Calculated properties

At the r2SCAN meta-GGA level, SrTi3SiN2 in P4/nmm shows a net magnetic moment of 0.00 μB per atom.
According to r2SCAN+U, a B1 manganese(II) oxide(100) slab has a surface energy of 0.80 J/m².
According to r2SCAN meta-GGA, NaZr2N3 in P6_3/mmc has a net magnetic moment of 0.00 μB per atom.
According to r2SCAN+rVV10, CsCuTiSeS2 in P2_1 has a volume of 26.7 Å³ per atom.
At the r2SCAN+rVV10 level, BaHfTe3 in Pnma shows a volume of 33.4 Å³ per atom.
At the r2SCANh level, Ba2MgGe2 in P4/mbm (remark: the magnetic order is undecided) shows a net magnetic moment of 0.07 μB per atom.
At the the study of a defect (r2SCAN, against HSE06's band edges) level, a Sb dopant on a Te site (SbTe) in wurtzite beryllium telluride shows a defect's formation energy in mid-gap, under the growth that favours it of 0.20 eV.
At the r2SCAN meta-GGA level, La7Nb16N32 in Cm shows a density of 6.89 g/cm³, an energy above competing phases of 0 meV/atom, a cohesive energy of 6.47 eV/atom and a states at Fermi level of 0.16 per eV per atom.
At the r2SCAN meta-GGA level, ZnSnSiO5 in Pnnm shows a formation energy of -2.13 eV per atom.
According to the study of adsorption in HSE06 (starting from r2SCAN's structures), a chalcopyrite-type zinc tin phosphide(100) slab (slab: large) has an adsorption energy of CO by HSE06 of -0.32 eV.
At the r2SCAN+rVV10 level, InGa2Te3 in C2/m shows a volume of 32.8 Å³ per atom.
At the HSE06+D3 level, SrSnO2 in Pmmn shows a net magnetic moment of 0.00 μB per atom.
According to r2SCAN meta-GGA, Mg6Pt5Zn in P2/m has a net magnetic moment of 0.00 μB per atom.
According to r2SCAN meta-GGA, Ba8BiV15O40(SeO3)8 in Pm has a density of 4.49 g/cm³, an energy above competing phases of 28 meV/atom and a cohesive energy of 5.28 eV/atom.
According to a learned potential, on a structure that the potential relaxed and DFT didn't, LaAu2As2 in P4/nmm has a volume by a learned potential, on a structure that it relaxed and DFT didn't of 21.09 Å³ per atom, a formation energy by a learned potential, on a structure that it relaxed and DFT didn't of -0.573 eV per atom and an energy above rivals by a learned potential, on a structure that it relaxed and DFT didn't of 158 meV per atom.
At the r2SCAN meta-GGA level, GdBi3O6 in C2/c shows a shear modulus of 21 GPa and a Young's modulus of 51 GPa.
According to G₀W₀@r2SCAN, before the exciton, GaNbSi22O48 in C2 has a calculated band gap by G0W0, before the exciton of 7.03 eV.
According to r2SCAN meta-GGA, an IrInSn(111) slab in F-43m (remark: on the In side of (111), next to Ir) has an energy of H2's fragments side by side in r2SCAN of -0.68 eV.
At the r2SCAN meta-GGA level, MoSi2 in Pnma shows a formation energy of -0.46 eV per atom. Experiment gives MoSi2 (I4/mmm) a formation enthalpy of -31.48 kcal/mol (298 K).
According to r2SCAN, without spin-orbit coupling, over all directions, In3GaN4 in I-42m has a mean electron effective mass of 0.06 electron masses.
At the r2SCAN meta-GGA level, Er2RhB6 in Pbam shows a shear modulus of 167 GPa and a Young's modulus of 395 GPa.
At the r2SCAN meta-GGA level, RhCuAl2 in Cmme shows a shear modulus of 103 GPa and a Young's modulus of 257 GPa.
At the r2SCAN meta-GGA level, CsSc2ThAsTe3 in R3m shows a volume of 30.9 Å³ per atom.
At the r2SCAN meta-GGA level, TaNiSi in F-43m shows a density of 9.97 g/cm³, an energy above competing phases of 351 meV/atom, a cohesive energy of 6.12 eV/atom and a states at Fermi level of 0.73 per eV per atom.
According to r2SCAN meta-GGA, GdAg24InAl6F48 in P1 (remark: the magnetic order is undecided) has a net magnetic moment of 0.09 μB per atom.
At the HSE06 hybrid DFT level, GaAl(BO3)2 in P2/c shows a calculated least direct gap of 7.01 eV and a calculated band gap with spin-orbit coupling of 7.01 eV.
According to HSE06 hybrid DFT, CaAs in P-62m has a calculated least direct gap of 1.58 eV and a calculated band gap with spin-orbit coupling of 0.30 eV.
According to HSE06 hybrid DFT, Cs5BiO4 in C2/m has a calculated least direct gap of 2.18 eV and a calculated band gap with spin-orbit coupling of 2.14 eV.
At the r2SCAN meta-GGA level, Ta8Au in I4/mmm (NSP calculation) shows a volume of 17.9 Å³ per atom.
At the r2SCAN meta-GGA level, Co2GeSi3 in R-3m shows a density of 5.85 g/cm³, an energy above competing phases of 75 meV/atom, a cohesive energy of 4.83 eV/atom and a states at Fermi level of 0.34 per eV per atom.
According to r2SCAN meta-GGA, a Mg3FeGeO6(110) slab in C2 has a surface energy of 1.15 J/m².
According to r2SCAN meta-GGA, CsSr3Nb4O13 in P4/mmm has a net magnetic moment of 0.00 μB per atom.